Calculated properties

Task: estimate the r2SCAN ΔSCF on HSE06 geometries result for an O atom (bonded to 2 Zr at 1.90 to 2.00 Å with an angle of 120°; 2.4 Å from the defect's centre; 0.2 Å into the amorphous SiO2 from the interface) at interstitial H (charge -1; 2.5 Å into the amorphous SiO2 from the interface) in a stack of amorphous ZrO2 on amorphous SiO2 (remark: atoms' shifts narrowly missed their lab check; one small model of the interface; includes this model's interface dipole).
Answer: E_B − ⟨E_B⟩ for O 1s (average taken inside the amorphous ZrO2 without the defect) -1.00 eV

Task: estimate the harmonic transition-state theory on RPBE//rev-vdW-DF2 result for the reaction Sc(N(CH3)2)3* → Sc(N(CH3)2)2* + N(CH3)2* on Al/Sc-terminated Al3Sc(111) precovered with 6.9 CH3 per nm² (2.03 nm² surface supercell) (remark: getting through the layer probably has a higher barrier; may be too fast, as any rise to the separated fragments isn't counted; the reactant is unbound in this method, so this means little).
Answer: log10 of the forward rate coefficient in s⁻¹ at 200 °C -14.5, log10 of the forward rate coefficient in s⁻¹ at 300 °C -10.2 and log10 of the forward rate coefficient in s⁻¹ at 400 °C -7.2

Q: What does r2SCAN meta-GGA give for Sn substituting for Au at the Σ9 (221)[1-10] symmetric tilt grain boundary in fcc Au (one Sn atom per 0.51 nm² of boundary, pulled along its normal at 0 K with the lateral lattice held, 76-site bicrystal 5.8 Å across at its narrowest with boundaries 13 Å apart, strain counted from the clean bicrystal's length, tension positive)?
A: The normal stress σ at a strain of 0% is -0.9 GPa, the normal stress σ at a strain of 3% is 3.4 GPa, the normal stress σ at a strain of 6% is 6.3 GPa, the normal stress σ at a strain of 9% is 7.8 GPa, the normal stress σ at a strain of 10.5% is 8.1 GPa and the normal stress σ at a strain of 12% is 7.4 GPa.

Q: What does r2SCAN with HSE06 band edges give for an Ag_i center in wurtzite BeO (growth conditions chosen to minimise the dopant's formation energy, Ag chemical potential 0 eV referenced to the element) (remark: a lower state may be missing; an unsure finite-size correction; not checked against measurements)?
A: The ΔE_f(q = +3) with the Fermi energy at the VBM is 3.84 eV and the ΔE_f(q = +2) with the Fermi energy at the VBM is 4.40 eV.

Task: estimate the PW6B95-D3(BJ)//ωB97X-D3(BJ) result for the pre-reactive complex in the gas-phase reaction of ScBr3 with (CH3)2NNH2 forming Sc(CH3N(CH3)NH)Br2 and HBr (in the singlet electronic state) (remark: not checked against measurements).
Answer: 298 K enthalpy referenced to the isolated reactants -181.9 kJ/mol

Q: What does dielectric-dependent range-separated hybrid r2SCAN give for C on S's site beside C on S's site across the layer in free-standing monolayer 2H-MoS2 (remark: such values missed their lab check)?
A: The (1+/0) defect level above the top of the valence band is 0.24 eV, the (1+/0) defect level below the bottom of the conduction band is 2.52 eV, the (+1/0) charge transition level relative to the vacuum level is -6.42 eV, the (0/1-) defect level above the top of the valence band is 1.35 eV, the (0/1-) defect level below the bottom of the conduction band is 1.40 eV and the (0/-1) charge transition level relative to the vacuum level is -5.30 eV.

Task: estimate the HSE06 on r2SCAN geometries result for an In atom (bonded to 6 O; 3.84 Å from the defect) at an O vacancy with one H 2.2 Å away (charge -1; as H on metal; the missing O was bonded to 2 In and 1 Zn; the metals nearest to the vacant site are Zn at 1.7 Å, In at 1.7 Å, In at 1.9 Å, Zn at 3.1 Å and Zn at 3.5 Å) in a-In-Zn-O (cation ratio In:Zn = 1:1) (remark: such values missed their lab check, which had only other elements; a learned potential made the glass; it may ionize in a larger cell; metals trap two of the electrons, and in HSE06 such forms are almost never as stable as charge +1).
Answer: ¹¹⁵In quadrupolar coupling constant C_Q -200 MHz

Q: What does r2SCAN on HSE06 geometries give for Re on Al's site in alpha-Al2O3 (space group R-3c) (charge +1, spin 3/2, about C3 symmetry, nucleus: Al with 6 O at 1.84 to 1.99 Å, 3.56 Å from the atom with the most spin, mean of 3 alike) (remark: the isotropic part lacks core polarization)?
A: The a_iso(²⁷Al) is 4.90 MHz and the axial part b of the aluminum-27 hyperfine interaction (A∥ = A_iso + 2b) is 0.76 MHz.

Task: estimate the DD-r2SCAN result for a Mo_Ga center in GaP (energetically preferred configuration in each charge state) (remark: not checked against measurements).
Answer: isotropic elastic dipole in charge state +1 with the Fermi level at the VBM (positive for lattice expansion) 2.6 eV

Task: estimate the binary-encounter-Bethe (BEB) theory on G0W0 levels//ωB97X-D3(BJ) result for gaseous Ga(Me-amd) (name: (N,N'-dimethylacetamidinato)gallium) (remark: not checked against measurements).
Answer: total electron impact ionisation cross-section at 50 eV 18.5 Å², total electron impact ionisation cross-section at 70 eV 19.4 Å², total electron impact ionisation cross-section at 100 eV 18.9 Å², total electron impact ionisation cross-section at 200 eV 15.2 Å², total electron impact ionisation cross-section at 500 eV 9.13 Å² and total electron impact ionisation cross-section at 1000 eV 5.64 Å²

Q: What does rev-vdW-DF2 on r2SCAN+rVV10 geometries give for one CO molecule in glassy As2Se3 (most favorable site in one cell, center to nearest glass atom 2.88 Å before insertion, shortest contact after insertion 3.19 Å for O–Se) (remark: not checked against measurements; a learned potential made the glass)?
A: The gas insertion energy E_ins (w.r.t. the free gas, negative for binding) is -0.13 eV.

Q: What does r2SCAN with a full core hole give for an O atom (neighbours Ga at 1.88 Å (which has 5 O), Ga at 1.89 Å (4 O), Ga at 1.95 Å (4 O); 2.91 Å from the defect) at an O vacancy (charge 0; the missing O was bonded to 3 Ga; nearest metals Ga at 2.1 Å, Ga at 2.1 Å, Ga at 2.3 Å, Ga at 3.0 Å and Ga at 3.2 Å) in amorphous Ga2O3 (1 eV broadening, energy scale calibrated to ZnO's measured peak) (remark: not checked against measurements; a learned potential made the glass)?
A: The O K-edge XANES peak height (absolute cross section, peak 1 of 2) is 1.63 Mb and the absolute height of the 2nd of 2 peaks in the oxygen K-edge absorption spectrum is 0.40 Mb.

Q: What does a mean-field microkinetic model on RPBE//rev-vdW-DF2 (worse than guessing on published processes) give for thermal ALD of MoSi2 on Mo/Si-terminated tetragonal MoSi2(110) from MoO2Cl2, then Si3H8 (doses: 10 Pa for 2 s then 100 Pa for 10 s, with 5 s purges) (remark: this model missed its lab check; some by-products' volatility is assumed; no growth of MoSi2, with solid SiO2 favoured; that may be false, as this functional puts deposition too far uphill; not yet steady)?
A: The net number of Mo atoms deposited per unit area per cycle at 200 °C is 0.015 atoms/nm² and the net number of Si atoms deposited per unit area per cycle at 200 °C is 0.031 atoms/nm².

Task: estimate the DFT (PBEsol) result for the close-packed A-type step (square microfacet) on the Ti-terminated (111) surface of TiN (space group Fm-3m, no. 225) (unreconstructed single-layer step, vicinal (223) surface, terrace width 12.0 Å, most stable edge termination in PBEsol at mid-range chemical potentials, lowest-coordinated atom 3-fold N, excess of 1.3 N atoms per period relative to bulk plus terraces) (remark: such dipoles came out smaller than the few measured ones).
Answer: step-edge dipole p_step per unit cell along the step (positive if the work function drops) 0.341 D

Task: estimate the transition-state theory on PBEsol result for a single Hf atom adsorbed on W(211) (remark: the same calculation in r2SCAN+rVV10 missed its lab check on barriers).
Answer: Γ_hop per path in the easiest direction at 25 °C 320 s⁻¹, Γ_hop per path in the easiest direction at 100 °C 29000 s⁻¹, Γ_hop per path in the easiest direction at 250 °C 5.1e+06 s⁻¹ and Γ_hop per path in the easiest direction at 400 °C 8.9e+07 s⁻¹

Q: What does RPBE//r2SCAN+rVV10 give for the etch step (*Si)2(*SiH)Si(NH2) + HBr(g) → (*Si)(*SiH)SiBr(NH2) + *SiH (HBr breaking the Si-Si back bond) on (NH2 + H)/Si(100)-(2×1) (one pair on each dimer, every NH2 on the same side of the row) (1.18 nm² supercell) (remark: not checked against measurements)?
A: The energy of reaction from isolated reactants to product at the most favorable site sampled is 0.29 eV.

Task: estimate the harmonic transition-state theory on RPBE//rev-vdW-DF2 result for the dissociation of CoH(PF3)4* into Co(PF3)4* and H* on the Si-terminated CoSi2(111) surface precovered with 6.1 Si atoms/nm² (1.49 nm² surface supercell) (remark: the barrier may be too low, as DFT didn't follow the whole path).
Answer: common logarithm of the reaction probability per molecule striking the surface from the gas at 300 °C -12.8

Q: What does r2SCAN+rVV10//rev-vdW-DF2 give for the bond-breaking step N2H4* → NH2NH* + hydrogen adatom on molybdenum (321) with a preadsorbed NH density of 12.6 nm⁻² (1.11 nm² surface supercell) (remark: the same calculation in rev-vdW-DF2 missed its lab check on clean surfaces' barriers)?
A: The intrinsic activation energy of the surface step, from the adsorbed reactant is 0.58 eV, the E_a,rev (from separately adsorbed products) is 1.93 eV and the ΔE_TS relative to the clean surface (gas-phase reference for both) is 0.74 eV.

Task: estimate the PBEsol ΔSCF on r2SCAN geometries result for a V_As-V_Al pair in AlAs (charge 0, atom: As with 4 Al at 2.41 to 2.51 Å, 4.0 Å from the defect) (remark: such values missed their lab check; one k-point can split like atoms by about 0.3 eV).
Answer: As 3d core-level shift (CLS) referenced to the ideal bulk crystal 0.36 eV

Task: estimate the HSE06 hybrid DFT result for interstitial C atom in the vicinity of the a-HfO2/a-InGaZn4O7 interface (1.1 Å into the amorphous InGaZn4O7 from interface 2, bonded to 3 O at charge +4, bonded to 1 In + 2 O at charge 0) (remark: one site in one model; the defect moves or rebonds away from this site).
Answer: net magnetic moment (spin only) in charge state 0 0.00 Bohr magnetons, closest-neighbor bond length of the C atom, to O, charge state 0 1.230 Å and net atomic charge on the C atom from IAO population analysis, charge state 0 0.32 e

Q: What does transition-state theory on r2SCAN+rVV10 give for the reaction Si-O + HCl → Si-Cl + H-O of one molecule with one Si-O bond in amorphous Hf2Si2O5N2 (at one 1.61 Å bond picked for a low transition state, with the attacked Si bonded to 3 O and 1 N, and the leaving O to 2 Si at an angle of 176° to the bond) (remark: not checked against measurements; a learned potential made the glass; includes the molecule's move from another atom, where it may react more easily; the attacked bond doesn't fully break; a higher saddle may lie on the way; no tunnelling or back reaction)?
A: The lg A at 25 °C (prefactor A in s⁻¹, incl. ZPVE contribution) is 13.4, the lg A at 400 °C (prefactor A in s⁻¹, incl. ZPVE contribution) is 12.8 and the lg A at 900 °C (prefactor A in s⁻¹, incl. ZPVE contribution) is 12.7.

Q: What does HSE06 ΔSCF give for an added N atom (bonded to 2 Al at 1.84 to 2.32 Å and 3 Zn at 1.90 to 2.15 Å; 0.1 Å into the amorphous InGaZn4O7 from the interface) at an O vacancy with 2 N in place of 2 O beside it (charge 0; 0.7 Å into the amorphous Al2O3 from the interface) in a stack of non-crystalline Al2O3 layer over a non-crystalline InGaZn4O7 underlayer (remark: atoms' shifts narrowly missed their lab check; one small model of the interface; includes a wider rearrangement of the stack; atoms move off their sites)?
A: The N 1s photoelectron binding energy E_b (from the a-InGaZn4O7 valence-band top, scale anchored to one experimental line) is 394.27 eV.

Task: estimate the r2SCAN meta-GGA result for a regular Si-Si bond with added 2 F near the interface of Si4O5N2 on Si(001) (0.1 Å into the amorphous Si4O5N2 from interface 2) (remark: one site in one model; shallow levels aren't counted).
Answer: stable charge state throughout the Si band gap 0.00 e

Task: estimate the RPBE//rev-vdW-DF2 result for Ir(acac)2* → Ir(acac)* + acac* on Ir(100) (acac: acetylacetonate) (remark: the barrier may be far too high, as the path may not begin at the reactant's lowest pose).
Answer: intrinsic activation energy of the surface step, from the adsorbed reactant 0.78 eV